{"formula": "rutile titanium dioxide", "case": "Ti-site Co, charge +1, spin 1, about C1 symmetry, nucleus: O with 3 Ti at 1.94 to 1.98 Å, 2.83 Å from the atom with the most spin", "xc": "r2SCAN on HSE06 geometries", "remark": "this charge is never the stable one", "¹⁷O NQCC [MHz]": 1.42, "local spin population from Voronoi analysis [electrons]": 0.017}
{"formula": "Ni-site Co at the coincidence interface of NiAl(110) on O-terminated α-quartz SiO2(0001)", "case": "one solute per 1.74 nm² of interface, lattice-matched at 15:8 surface cells with a 30° twist, mismatch strain of 2.9% and 0.8% taken up by SiO2", "xc": "r²SCAN", "remark": "not checked against measurements; an idealized interface, with no sites tried inside the SiO2; the partner has distorted", "E_seg at the most stable segregation site, relative to a substitutional site in bulk NiAl (negative if bound) [eV]": -0.15}
{"formula": "amorphous indium gallium zinc oxide with an atomic ratio of In:Ga:Zn = 5:1:3", "case": "H atom (neighbours Zn at 1.66 Å (which has 4 O), In at 2.07 Å (5 O); nearest O at 2.56 and 2.56 Å) at an O vacancy holding one H (charge -1; as H on metal; the missing O was bonded to 3 In and 1 Zn; nearest metals In at 1.6 Å, In at 2.0 Å, Zn at 2.1 Å, In at 2.7 Å and In at 3.4 Å)", "xc": "r²SCAN", "remark": "such values missed their lab check, which had only other elements; a learned potential made the glass; it may ionize in a larger cell; metals trap two of the electrons, and in HSE06 such forms are almost never as stable as charge +1", "C_Q (e²qQ/h) of ²H [MHz]": 0.058, "quadrupolar asymmetry": 0.13}
{"formula": "amorphous indium gallium zinc oxide with an atomic ratio of In:Ga:Zn = 1:3:6", "case": "Ga atom (bonded to 4 O at 1.80 to 1.89 Å), quenched structure 7, no defects", "xc": "HSE06 on r2SCAN geometries", "remark": "such values missed their lab check; a learned potential made the glass", "⁷¹Ga NMR quadrupolar coupling parameter C_Q [MHz]": 19.2}